First-principles data

crystal & space group & system & method & remark & result \\
\hline
WS2 & P21/c & - & PBEsol & doubtful & maximum first-shell S–neighbour separation r$_{max}$ 2.778 Å \\
TaMo2ReS8 & Pmm2 & +2% biaxial strain in the (010) plane & PBE+D3(BJ) & - & maximum first-shell S–neighbour separation r$_{max}$ 2.460 Å; out-of-plane strain normal to (010) -0.676 % \\
Ta$_{2}$WMoS$_{8}$ & Pmm2, no. 25 & -3% (010) biaxial strain & r2SCAN+D3(BJ) & - & maximum first-shell S–neighbour separation r$_{max}$ 2.438 Å; out-of-plane strain normal to (010) 0.694 % \\
SnSSe & P2/m, no. 10 & ε_[001] = +1%, uniaxial & PBE+D3(BJ) & - & maximum first-shell S–neighbour separation r$_{max}$ 2.617 Å; ⟨ε$_{⊥}$⟩ -0.314 % \\
Pt$_{3}$S$_{2}$Se$_{4}$ & Cm, no. 8 & ε_[001] = -1%, uniaxial & LDA & - & maximum first-shell S–neighbour separation r$_{max}$ 2.409 Å; ⟨ε$_{⊥}$⟩ 0.281 % \\
CuHg$_{3}$S$_{4}$ & Pmm2, no. 25 & -2% (010) biaxial strain & PBEsol & - & maximum first-shell S–neighbour separation r$_{max}$ 2.552 Å; out-of-plane strain normal to (010) 2.060 % \\
ZrSnS4 & P2/m & -1% uniaxial strain along [001] & PBE+D3(BJ) & - & maximum first-shell S–neighbour separation r$_{max}$ 2.630 Å; ⟨ε$_{⊥}$⟩ 0.346 % \\
Ba$_{2}$LaNbS$_{6}$ & C2/m, no. 12 & -0.8% (001) biaxial strain & PBE & - & maximum first-shell S–neighbour separation r$_{max}$ 2.466 Å; out-of-plane strain normal to (001) 0.916 % \\
Mo3ReS8 & Pmm2 & -1% biaxial strain in the (010) plane & PBE+D3(BJ) & - & maximum first-shell S–neighbour separation r$_{max}$ 2.433 Å; out-of-plane strain normal to (010) 0.455 % \\
TaOS & Pmn2$_{1}$, no. 31 & at 1.5 GPa & PBEsol & - & maximum first-shell S–neighbour separation r$_{max}$ 2.540 Å; volume strain ε$_{V}$ -1.417 % \\
Pd2Se3S & P21 & -0.5% uniaxial strain along [010] & rev-vdW-DF2 & - & maximum first-shell S–neighbour separation r$_{max}$ 2.384 Å; ⟨ε$_{⊥}$⟩ 0.357 % \\
W$_{2}$Mo$_{2}$S$_{7}$Se & Pm, no. 6 & -0.8% (001) biaxial strain & r2SCAN+D3(BJ) & - & maximum first-shell S–neighbour separation r$_{max}$ 2.407 Å; out-of-plane strain normal to (001) 0.303 % \\
Pb$_{4}$S$_{2}$SeTe & Pm, no. 6 & +0.75% (100) biaxial strain & rev-vdW-DF2 & - & maximum first-shell S–neighbour separation r$_{max}$ 3.256 Å; out-of-plane strain normal to (100) -0.845 % \\
WMoS2Se2 & Cm & -1.5% biaxial strain in the (100) plane & r2SCAN+D3(BJ) & - & maximum first-shell S–neighbour separation r$_{max}$ 2.405 Å; out-of-plane strain normal to (100) 0.873 % \\
HfSnS4 & Cmmm & +1.5% uniaxial strain along [100] & PBEsol & - & maximum first-shell S–neighbour separation r$_{max}$ 2.639 Å; ⟨ε$_{⊥}$⟩ -0.198 % \\
Be$_{3}$Zn$_{3}$S$_{4}$Se$_{2}$ & Cm, no. 8 & ε_[001] = -0.5%, uniaxial & PBE & - & maximum first-shell S–neighbour separation r$_{max}$ 2.371 Å; ⟨ε$_{⊥}$⟩ 0.131 % \\